DFT results

| Compound | Space group | Case | experiment | Theory | Remark | Result |
|---|---|---|---|---|---|---|
| monoclinic HgAg2SiSeS3 | Cm, monoclinic | negative charge carriers (e⁻) | - | r2SCAN + spin-orbit coupling | The undoped crystal's own electrons and holes change the coefficient by 10 μV/K or more up to 10¹⁸ per cm³ at 900 K, and the second set's often at heavier doping and lower temperature too. Those values hang on the gap, and on giving electrons and holes the same relaxation time. r2SCAN usually makes a gap too narrow. HSE06 gives these bands a gap of 1.33 eV | S (900 K, doping 1e+18 cm⁻³) -335 μV K⁻¹; S (900 K, doping 1e+19 cm⁻³) -248 μV K⁻¹; S (900 K, doping 1e+20 cm⁻³) -118 μV K⁻¹ |
| monoclinic Mg2Ba2P3 | C2/m, monoclinic | at 300 K | - | r2SCAN+rVV10 | - | 3rd-order/2nd-order force ratio in percent for thermal displacements with classical statistics 19; percent of heat-carrying phonon scattering due to four-phonon processes 6; coherences' conductivity κC as a percentage of total lattice thermal conductivity 5 |
| monoclinic MgSmRbS3 | P2_1/m, monoclinic | - | - | r2SCAN+rVV10 | - | cell volume per atom 28.7 Å3/atom |
| triclinic CuBaP2O7 | P-1, triclinic | - | - | r2SCAN and HSE06 | - | wavenumber of the highest-lying longitudinal polar phonon 1251 cm-1 |
| Ruddlesden–Popper Sn2Ba3O7 | - | - | - | r²SCAN | - | average on-site harmonic force constant for barium 109 N/m; average on-site harmonic force constant for tin 407 N/m; average on-site harmonic force constant for oxygen 153 N/m |
| orthorhombic Ba4GeSiS8 | Pmc2_1, orthorhombic | - | - | r2SCAN+rVV10 and r2SCAN | - | Froehlich coupling parameter of the electron polaron 3.32; electron-polaron binding energy Eb 83 meV; ⟨ħω_LO⟩ 23 meV |
| triclinic NSe2 | P1, triclinic | - | - | r²SCAN | - | RI for light linearly polarised in the direction θ = 3° (from z), φ = 171° (from x) 1.745; RI for light linearly polarised in the direction θ = 87° (from z), φ = −2° (from x) 2.140; RI for light linearly polarised in the direction θ = 90° (from z), φ = −92° (from x) 2.812 |
| rhombohedral FeBr3 | R-3, rhombohedral | - | density = 4.5 g/cm³ (hexagonal) | r2SCAN+U+rVV10 | - | E above hull 0.0 meV per atom; D_calc 4.47 g/cc |
| monoclinic ReO3F | P2/c, monoclinic | - | - | r2SCAN+rVV10 | without LO-TO splitting | top zone-centre optical mode 1061 cm-1 |
| monoclinic MnBaP2O7 | P2_1/c, monoclinic | at 300 K | - | r2SCAN+U | - | single-grain lattice thermal conductivity κl (a axis, 100 nm grain) 1.3 W/m·K; b-axis lattice thermal conductivity of a single 100 nm grain 1.4 W/m·K; c-axis lattice thermal conductivity of a single 100 nm grain 0.88 W/m·K |
| monoclinic W2BiKO8 | C2/c, monoclinic | - | - | HSE06 | - | high-frequency relative permittivity 4.54; index of refraction 2.13; linear birefringence 0.026; sub-bandgap reflectance 0.130; electronic polarizability 21.4 Å³ per formula unit |
| AgGa5Se4S4 | P-42m | - | - | r²SCAN | - | wavenumber of the most intense infrared band 262 cm-1; integrated intensity of the strongest infrared absorption band 1323 km/mol; total infrared intensity 3644 km/mol; wavenumber of the highest-lying longitudinal polar phonon 369 cm-1 |
| Mn2Ti3O8 | C2/m | - | - | r2SCAN+U | - | theoretical direct gap Eg^dir 2.08 eV |
| orthorhombic Sc2Te3 | Immm, orthorhombic | - | - | r2SCAN+rVV10 | - | rms displacement of Sc along the a axis at 298 K 0.096 Å; root mean square displacement (RMSD) of Sc along the crystallographic b axis at 298 K 0.101 Å; root-mean-square displacement of scandium along the c axis at 298 K 0.107 Å; rms displacement of Te along the a axis at 298 K 0.094 Å; root mean square displacement (RMSD) of Te along the crystallographic b axis at 298 K 0.120 Å; root-mean-square displacement of tellurium along the c axis at 298 K 0.101 Å |
| NaSm2IrO6 | P21/c | - | - | r²SCAN | without LO-TO splitting | top zone-centre optical mode 687 cm-1 |
| orthorhombic Y2BaS4 | Pnma, orthorhombic | - | - | r2SCAN+rVV10 | - | phonon cutoff frequency 349 cm-1; frequency of the uppermost LO branch as q → 0 349 cm-1; phonon band centre 183 cm-1; Debye temperature from the mean phonon frequency 350 K; width of the largest phonon bandgap 0 cm-1; zero-point energy 34.0 meV per atom |
| h-BN | P63/mmc | - | - | r2SCAN+rVV10 | - | mean vibrational wavenumber of the B sublattice 909 cm-1; mean vibrational wavenumber of the N sublattice 774 cm-1 |
| orthorhombic BeMgTe2 | Pmn2_1, orthorhombic | hole transport | - | r2SCAN + spin-orbit coupling | - | S (600 K, doping 1e+18 cm⁻³) 547 μV K⁻¹; S (600 K, doping 1e+19 cm⁻³) 352 μV K⁻¹; S (600 K, doping 1e+20 cm⁻³) 182 μV K⁻¹; S (600 K, doping 1e+21 cm⁻³) 67 μV K⁻¹ |
| rhombohedral As8Te9 | R-3m, rhombohedral | - | - | r2SCAN+rVV10 | - | cell volume per atom 27.2 Å3/atom |
| monoclinic Al2Mg2CaN4 | Cm, monoclinic | at 600 K | - | r²SCAN | - | lattice thermal conductivity (kL) 6.3 W/m·K; lattice thermal conductivity without isotope scattering 6.4 W/m·K; phonon thermal conductivity κph in grains of size 100 nm 5.0 W/m·K; lattice thermal diffusivity αL 2.0 mm²/s; constant-volume heat capacity 3.13 MJ/(m³ K); heat-capacity-weighted anharmonic linewidth-to-frequency ratio in percent 2.3 |
| trigonal SnAl2Ga3La3O14 | P321, trigonal | - | - | r²SCAN | - | cell volume per atom 13.1 Å3/atom |
| monoclinic MgSr2TeO6 | C2/m, monoclinic | - | - | r²SCAN | - | phonon cutoff frequency 782 cm-1; frequency of the uppermost LO branch as q → 0 774 cm-1 |
| MgAu2(SO4)4 | Fdd2 | - | - | r²SCAN | - | high-frequency relative permittivity 3.20; ionic dielectric constant 2.54; index of refraction 1.79; linear birefringence 0.392; sub-bandgap reflectance 0.080; electronic polarizability 31.9 Å³ per formula unit |
| tetragonal TmPO4 | I4_1/amd, tetragonal | negative charge carriers (e⁻) | - | HSE06 | - | S (300 K, doping 1e+18 cm⁻³) -419 μV K⁻¹; S (300 K, doping 1e+19 cm⁻³) -235 μV K⁻¹; S (300 K, doping 1e+20 cm⁻³) -141 μV K⁻¹; S (300 K, doping 1e+21 cm⁻³) -79 μV K⁻¹ |